Calculated properties

When the gas-phase dissociation Mo(NCMe)2 → Mo(NCMe) + MeCN (NCMe: acetonitrile) is calculated with PBE0-D3(BJ)//ωB97X-D3(BJ) (remark: not checked against measurements), the bond dissociation energy at 0 K is 1.84 eV.

When the (Al_{B}–N_{B}) defect complex in hexagonal boron nitride (at the measured lattice, charge +1, spin 1/2, about C1 symmetry, nucleus: B with 3 N at 1.43 to 1.48 Å, 2.47 Å from the atom with the most spin) is calculated with hybrid DFT (HSE06) (remark: in a test radical the isotropic part was over 25% off the all-electron value), the isotropic ¹¹B hyperfine coupling a is -3.52 MHz and the axial ¹¹B hyperfine coupling b (A∥ = a + 2b) is 0.83 MHz.

We ran r2SCAN+rVV10 on the etch step (*C)CH3 + H(g) → *C• + CH4(g) (H• breaking the last C-C back bond; once the site has reacted with 2 H2) on diamond(100)-(2×1):H, one H on each dimer atom (periodic surface cell, 1.01 nm² in area) (remark: this method missed its lab check on barriers; semilocal DFT tends to lower or remove radicals' barriers) and found that its activation barrier (from the adsorbed state) is 0.43 eV, its transition-state energy (relative to the separated reactants) is 0.33 eV, its reverse barrier (from the adsorbed products) is 4.48 eV and its overall barrier (largest rise from any state to a later one, desorption included) is 0.43 eV.

When a Be_{Al} center in alpha-alumina (spin-polarized, total moment 3 μB at charge state +2 and 2 μB at charge state +1) is calculated with DFT (r2SCAN) (remark: the spin is unsure; one charge would lose its carrier to a band; this method missed its lab check), the transition level above valence band (+2/+1) is -0.22 eV and the transition level below conduction band (+2/+1) is 7.37 eV.

We ran HSE06 on r2SCAN geometries on the 12 Zn atoms in amorphous InGaZnO_x (In/Ga/Zn molar ratio 4/1/1) (sample 6, generated by quenching, no defect introduced) (remark: such values missed their lab check; a learned potential made the glass) and found that its mean size of the quadrupole coupling C_Q of ⁶⁷Zn (over all) is 20.7 MHz, its mean size of the quadrupole coupling C_Q of ⁶⁷Zn (over the 9 bonded to 4 O) is 21.6 MHz and its mean size of the quadrupole coupling C_Q of ⁶⁷Zn (over the 3 bonded to 5 O) is 18.0 MHz.

When an H-occupied O vacancy in amorphous In-Si oxide with In:Si = 14:1 is calculated with hybrid DFT (HSE06) (remark: a learned potential made the glass; not checked against measurements), the standard deviation over sites of the reaction energy per H of filling the vacancy from H2 gas (charge +2 when empty and +1 when filled, Fermi level at the conduction band minimum) is 0.26 eV.

When an O_{Te} center in cubic zinc telluride (neutral charge state, relaxed off-site O configuration) is calculated with HSE06 (partly with r2SCAN force constants) + T-matrix and Boltzmann transport (remark: the same calculation in r2SCAN missed its lab check), the threshold defect concentration (lowering the lattice thermal conductivity at 300 K by 10%) is 5e+18 cm⁻³ and the threshold defect concentration (lowering the lattice thermal conductivity at 300 K by 50%) is 7.7e+19 cm⁻³.

We ran rev-vdW-DF2 on oxygen ingress at the (111) face of copper (adsorbed oxygen at 9.9 atoms per nm² (5 per cell), only the most loosely bound atom below the surface, moving from its most favorable site at most 2.15 Å deep to the most favorable one between 2.15 and 4.3 Å deep) (remark: not checked against measurements; the layer reconstructs the surface, and other reconstructions may be lower; a host atom moved far off its site; metastable, as a structure with a displaced host atom lies lower; a whole plane shifted sideways, so it may depend on the slab's size; rough, as the saddle is mainly a motion of other atoms; the saddle leads to a state with a displaced host atom) and found that its rate prefactor (300 °C) is 5.8e+12 s⁻¹.

We ran RPBE on an isolated Hf adatom at the A step of stepped Re(0001) (square microfacet) (remark: the same calculation in r2SCAN+rVV10 missed its lab check on metal adatoms) and found that its adsorption energy at the step's foot, from the free atom (negative if bound) is -6.861 eV.

When the reaction As(CH3)3(g) → As(CH3)2* + CH3* (dissociative adsorption; As(CH3)2 goes to the As atom and CH3 to the Ga atom) at two bonded surface atoms (bare Ga and bare As) on clean GaAs(110) surface (slab model with a 1.35 nm² lateral cell) is calculated with r2SCAN+rVV10 (remark: this method missed its lab check on barriers; a higher saddle may lie on the way; a lower path may exist), the activation barrier (from the adsorbed state) is 2.57 eV, the transition-state energy (relative to the separated reactants) is 1.38 eV and the reverse barrier is 2.42 eV.

We ran DFT (r2SCAN) on a Bi-for-Ce substitution in fluorite cerium dioxide and found that its Bader charge of the Bi atom (defect charge +1) is 2.54 e and its Bader charge of the Bi atom (defect charge -1) is 2.06 e.

We ran optB88-vdW//rev-vdW-DF2 on CH2CHCH* + O* -> CH2CCH* + OH* on Rh (100) (remark: the same calculation in rev-vdW-DF2 missed its lab check) and found that its activation barrier from the separately adsorbed reactants is 1.24 eV.

We ran HSE06 on r2SCAN+rVV10 geometries on a free-standing (101) slab of polar orthorhombic (Pca21) HfO2 with 8 cation layers (P_s along c, 2 × (OH⁻ on the + face, H⁺ on the − face) adsorbed per cell of area 36 Å²) (remark: not checked against measurements; the bare film is only metastable; sensitive to the arrangement of H) and found that its change in ionisation energy from the bare film (from the bulk band edge, mean of both faces) is -1.50 eV.

We ran RPBE on r2SCAN geometries on bismuth diffusing by the vacancy mechanism in nickel disilicide (NiSi2) in Fm-3m (occupying the Si lattice site, associated with a missing Si atom) (remark: not checked against measurements; an upper bound; activation energies built on it missed their lab check) and found that its migration barrier (in all three dimensions) is 1.44 eV and its top of the highest hop in which the guest moves (above the lowest guest-vacancy pair) is 0.47 eV.

When tin diffusing by the vacancy mechanism in tantalum nitride (TaN) in P-62m (occupying the Ta lattice site, associated with a missing Ta atom) is calculated with DFT (r2SCAN), the Bader charge of Sn (in the lowest state) is 0.78 e, the magnetic moment of Sn (in the lowest state) is 0 μB, the relaxation volume (in the lowest state) is 0.5 Å³ and the shortest Sn-N distance (in the lowest state) is 2.18 Å.

When the reaction RhCl3* → RhCl2* + Cl* on Si-terminated MnP-type RhSi(011) (axes b < a < c) precovered with 7.6 Cl per nm² (slab area 1.58 × 10⁻¹⁴ cm² per cell) is calculated with optB88-vdW//rev-vdW-DF2 (remark: the same calculation in rev-vdW-DF2 missed its lab check on clean surfaces' barriers; the layer rearranges into a higher form than its reference, and a lower one may exist; an adsorbed state may be short-lived), the activation barrier from the adsorbed reactant is 0.19 eV.

We ran HSE06 ΔSCF on r2SCAN+rVV10 geometries on a C atom (in a molecule with no bond to the surface; bonded to 3 H and C; one of 4 alike) of intact adsorbed Hf(NEtMe)4 on TMS-functionalized α-cristobalite SiO2(101) with 2.4 O-TMS and 2.4 OH per nm² (adsorption density 0.61 nm⁻²) (remark: not checked against measurements; one of several forms of this termination) and found that its core-level C 1s binding-energy shift (relative to C bonded to 3 H and C in gaseous Hf(NEtMe)4) is -0.79 eV.

We ran r2SCAN+rVV10 on rev-vdW-DF2 geometries on an ordered monolayer of the alcohol C4H10O (R-OH → RO* + ½ H2, R = butyl) on bare Ni(111) (4.81 molecules per nm², 1 per cell) (remark: not checked against measurements) and found that its reaction energy per molecule (from the uncoated surface and the gas, negative if favourable) is -1.25 eV and its work function of the uncoated surface is 5.00 eV.

When interstitial O near the interface of SiO2 on Si0.75Ge0.25(001) strained to Si (2.4 Å into the amorphous SiO2 from interface 1, bonded to 2 Si at charge 0, bonded to 2 Si at charge -2) is calculated with TASK (remark: one site in one model; one charge is only metastable; the defect moves or rebonds away from this site; its depth differs with its charge; the same calculation in HSE06 missed its lab check), the transition level above valence band of Si0.75Ge0.25 (0/-1) is -0.31 eV.

We ran HISS on interstitial H near the interface of amorphous La2O3 on amorphous SiO2 (2.8 Å into the amorphous La2O3 from interface 1, bonded to 1 La + 1 O at charge +1, bonded to 4 La at charge -1) (remark: one site in one model; the H stays a proton, with its electrons on the stack's own atoms; not converged with the cell's size; its depth differs with its charge; the same calculation in HSE06 missed its lab check) and found that its effective correlation energy U (charge 0) is -1.81 eV.

When the reaction O-Zr(NMe2)3* → O-ZrH(NMe2)2* + MeN=CH2 (β-hydride elimination; following O-H* + Zr(NMe2)4 → O-Zr(NMe2)3* + HNMe2; the grafted Zr is bonded to two O of the surface) on hydroxylated monoclinic ZrO2(-111) surface bearing 4.5 bridging OH per nm² (simulation box cross-sectional area: 1.33 nm2) is calculated with r2SCAN+rVV10 (remark: so low a frequency is only rough), the lower bound on the transition state's imaginary frequency is 180 cm-1.

We ran r2SCAN on HSE06 geometries on a Pd_{Ti} center in rutile (titanium dioxide) (charge +1, spin 1/2, about C1 symmetry, nucleus: O with 3 Ti at 1.92 to 2.03 Å, 2.74 Å from the atom with the most spin, mean of 2 alike) (remark: a lower, rearranged state exists) and found that its quadrupole coupling eQVzz/h of ¹⁷O is 1.44 MHz and its net spin on the atom (in its Voronoi cell) is 0.035 electrons.

When the reaction WO2Cl2(g) + 3/2 N2H4(g) → W(s) + 3/2 N2(g) + 2 HCl(g) + 2 H2O(g) is calculated with CCSD(T) with measured sublimation enthalpies, the reaction enthalpy at 298 K is -1.06 eV.

When AlCl3 on the Al-terminated RuAl(100) surface bearing 2.5 acetylacetonate ligands per nm² (1.61 nm² cell, acac: acetylacetonate) is calculated with r2SCAN+rVV10//rev-vdW-DF2 (remark: the same calculation in rev-vdW-DF2 missed its lab check on clean surfaces; the clean surface's cell may differ in width; it binds differently on the clean surface), the change in adsorption energy from the clean surface (positive if weaker) is -0.50 eV.

When an antiparallel bilayer of CdCl2 on SnSe2 in AbC BaC stacking (sites lettered from the bottom, anions in capitals, strained to a common lattice) is calculated with HSE06 on r2SCAN+rVV10 geometries (remark: not checked against measurements), the calculated band gap is 1.46 eV.

When adsorbed AlH(CH3)2 on Al-terminated Al3Ta(110) carrying 17.2 pre-adsorbed F per nm² (slab area 1.4 × 10⁻¹⁴ cm² per cell) is calculated with RPBE//rev-vdW-DF2 (remark: the same calculation in rev-vdW-DF2 missed its lab check on clean surfaces; the surface itself rearranges; an adsorbed state may be short-lived; it may split as it lands; the layer has a lower arrangement that the search missed; may include a further rebuilding of the surface; the layer is metastable; it binds differently on the clean surface), the change in adsorption energy from the clean surface (positive if weaker) is 1.20 eV.

We ran BEEF-vdW on rev-vdW-DF2 geometries on an ordered monolayer of the phosphonic acid C11H25O4P (R-PO(OH)2 → RPO3H* + ½ H2, R = 11-hydroxyundecyl) on bare Ir(111) (4.49 molecules per nm², 2 per cell) (remark: not checked against measurements; a thicker slab probably binds a little more strongly) and found that its reaction energy per molecule (from the uncoated surface and the gas, negative if favourable) is -1.51 eV.

We ran ωB97X-D3(BJ) on the gas-phase conversion of TiH2Cl2 to TiH3Cl via protonolysis by H2 with release of HCl and found that its Ti-Cl distance (reacting bond in the first reactant) is 2.16 Å, its Ti-Cl Mayer bond order (reacting bond in the first reactant) is 1.14, its Hirshfeld charge on the Ti in the first reactant is 0.48 e, its H-H distance (reacting bond in the second reactant) is 0.76 Å and its H-H Mayer bond order (reacting bond in the second reactant) is 1.00.

We ran LC-ωPBE-D3(BJ)/SMD//B3LYP-D4 on the breaking of the In-As bond in a cluster model of InAs, InCl2(H2O)-AsH2, on reaction with H3PO4 in the aqueous phase (with 3 extra explicit water molecules and 1 M etchant, route where the new group first attaches to the metal) (remark: this method missed its lab check; the metal has fewer neighbors than in many solids, so may react far more easily than its film; the metal may hold too few waters; ωB97M-V's barriers on metals are below measured ones) and found that its Gibbs energy barrier at 25 °C (largest rise from the reactants or any minimum reached first) is 59.5 kJ/mol and its log10 of the Eyring rate per bond in s⁻¹ (25 °C, 1 mol/L of etchant) is 2.4.

We ran optB88-vdW//rev-vdW-DF2 on the dissociation of adsorbed Mo(CO)6 into adsorbed Mo(CO)5 and CO on the Si-terminated Mo5Si3(110) surface (remark: this method puts whole depositions too far uphill; a ligand is bound by another atom than usual) and found that its reaction energy (each species adsorbed separately) is -2.14 eV.

We ran HSE06 + one-dimensional multiphonon theory on the (N_{C}–O_{C}) defect complex in 4H-silicon carbide in P63mc (C(h)–C(h) pair, M = 1 μB (q = +2), M = 0 μB (q = +1), metastable at q = +1) (remark: the pair isn't bound at some charges; such values missed their lab check badly, and real capture can be far faster) and found that its direct multiphonon capture cross-section at 300 K (hole capture at charge +1) is 4.2e-19 cm², its direct multiphonon capture cross-section at 150 K (hole capture at charge +1) is 3.7e-20 cm², its direct multiphonon capture cross-section at 450 K (hole capture at charge +1) is 1.5e-18 cm², its direct multiphonon capture coefficient at 300 K (hole capture at charge +1) is 3.8e-12 cm³/s and its activation energy of the capture cross-section near 300 K (hole capture at charge +1) is 0.09 eV.

When thermal-mode ALD Mo on Mo(111) (precursor: MoO2I2, co-reactant: O2) (doses: 10 Pa for 2 s then 100 Pa for 10 s, with 5 s purges) is calculated with a mean-field microkinetic model on r2SCAN+rVV10//rev-vdW-DF2 (worse than guessing on published processes) (remark: this model missed its lab check; a real surface may go on oxidising; saturation is unsure, as dense layers rebuild the surface; no growth of Mo, with solid MoO2 favoured; that may be false, as this functional puts deposition too far uphill; the precursor alone deposits more if its residues can form a compound), the net Mo growth per cycle (300 °C) is 0.00 atoms/nm² and the net Mo growth per cycle (400 °C) is 0.00 atoms/nm².